We ran DFT (r2SCAN) on AgPbBr$_{3}$ (Pm) and found that its volume is 37.0 Å³/atom.